Simulation summary

With hybrid DFT (HSE06), we obtain for Ni$_{2}$RhAl$_{3}$ in P3m1, #156 a formation energy of -0.37 eV per atom.
Calculations on PtVGeSi in P4mm, #99 with r2SCAN+rVV10 yield a formation energy of -0.28 eV per atom.
Calculations on ordered SnPbSe0.25S0.25Te1.5 in P-1, triclinic with MS1 (remark: doubtful: it includes the strain energy of another functional's geometry) yield a formation energy of -0.31 eV per atom.
With vdW-DF2, we obtain for FePtAgCu in I$\bar{4}$m2, #119 a formation energy of 0.05 eV per atom.
Calculations on Mn$_{4}$CoIr$_{7}$Al$_{4}$ in P$\bar{4}$3m, #215 with SevenNet-0 (machine-learned potential) yield a formation energy of -0.58 eV per atom.
With BEEF-vdW, we obtain for WV$_{2}$SnS$_{8}$ in P2/m, #10 (remark: doubtful: it relaxed to a cell whose proportions differ from the given one's by over 8%) a formation energy of -0.61 eV per atom.
Calculations on Ni2CuAl4 in R-3m with RPA@r2SCAN yield a formation energy of -0.23 eV per atom.
Calculations on Fe5WSi4 in P4/mmm with PET-OMat-S (machine-learned potential) yield a formation energy of -0.40 eV per atom.
Calculations on Ta2In in I4/mmm with RPA@r2SCAN yield a formation energy of 0.07 eV per atom.
Calculations on YZnIn in P$\bar{6}$m2, #187 with hybrid DFT (HSE06) (remark: doubtful: it includes the strain energy of another functional's geometry) yield a formation energy of -0.53 eV per atom.
Calculations on In$_{2}$Ga$_{3}$N$_{2}$Sb$_{3}$ in R3m, #160 with DFT (LDA) (remark: doubtful: it includes the strain energy of another functional's geometry) yield a formation energy of 0.10 eV per atom.
Calculations on Sn$_{5}$C$_{4}$O in R$\bar{3}$m, #166 with r2SCAN+D3(BJ) yield a formation energy of 0.75 eV per atom.